First-principles data

Q: What does r²SCAN+rVV10//rev-vdW-DF2 give for the reaction HCHO* → CH2* + O* on Ru(0001) precovered with 5.9 CH3 per nm² (1.02 nm² cell) (remark: the same calculation in rev-vdW-DF2 missed its lab check on clean surfaces' barriers; any barrier to entering the layer is left out)?
A: The saddle-point energy with respect to the gaseous reactant is -0.31 eV.

Task: estimate the B3LYP-D4/C-PCM result for TS1 (Ga(OH)2(H2O)-OGa(OH)2(H2O) + H2SO4, Ga–O cleavage, Ga2O3 cluster model, aq.) (3 further explicit waters, etchant at 1 mol/L, its parts already together, a path on which the metal first binds the new group; at this point: Ga-O forms).
Answer: magnitude of the imaginary vibrational frequency 35 cm^-1

Q: What does HSE06 hybrid DFT give for C at an interstitial site in m-zirconium oxide (total magnetization (μB): 1 for q = -3, 0 for q = -4, metastable minimum for q = -3) (remark: one charge is never the lowest (negative U); the same atoms are lower as another defect; the host also self-traps holes; from an extrapolated curve; such barriers missed their lab check, and real ones can be far lower)?
A: The classical hole-capture energy barrier from the crossing of the configuration-coordinate curves, initial charge -4 is 2.05 eV.

Task: estimate the rev-vdW-DF2//r²SCAN+rVV10 result for the etch step (*Si)SiF3 → *SiF + SiF2(g) (SiF2 leaving; once the site has reacted with 2 F2; Ge in place of one of the site's Si neighbours) on Si(100)-(2×1):F with one F on each dimer atom (A = 1.18 nm² per surface cell) (remark: r2SCAN+rVV10 missed its lab check on barriers).
Answer: barrier for the reverse step, starting from the adsorbed products 0.15 eV